Computed values

Task: estimate the r2SCAN+rVV10 result for Ba₂SiSe₂S₂ (P2₁/m).
Answer: ΔE_f -1.83 eV atom⁻¹

Q: What does r2SCAN+U give for K₂Cu₄O₁₇S₄ (P-42₁c)?
A: The ΔE_f is -1.49 eV atom⁻¹.